Calculated properties

| Compound | Case | Method | Remark | ΔE_rxn for the ligand-uptake step [eV] |
|---|---|---|---|---|
| a-Al2O3 with an areal fluorine density of 7.2×10¹⁴ cm⁻² | reaction Al* + F* + Zn(C2H5)2(g) → Al(C2H5)* + ZnF(C2H5)(g) at a top Al atom (originally bonded to 2 O and 2 F), lateral cell area of 1.11 nm² | r2SCAN+rVV10 | not checked against measurements; one patch of a glass that a learned potential made; the surface is metastable, as it has a lower form | 0.65 |
| adsorbate-free m-HfO2(-111) | reaction Hf* + Hhfac(g) → Hf(hfac)* + H* (on O) at a top Hf atom (originally bonded to 6 O), lateral cell area of 1.31 nm² | rev-vdW-DF2//r2SCAN+rVV10 | not checked against measurements | -2.62 |